Calculated properties

Within DFT-r2SCAN, Ni$_2$Pd$_6$Au$_3$ in P$\bar{1}$ is found to have a N_3d(E$_F$) of Ni in states/(eV·Ni atom) of 0.92, a N_4d(E$_F$) of Pd in states/(eV·Pd atom) of 0.53 and a N_5d(E$_F$) of Au in states/(eV·Au atom) of 0.15.